According to LDA, CuAgIn2S4 in I-4 has a mixing enthalpy with respect to I-42d CuInS2 and I-42d AgInS2 of 3.339 meV/atom.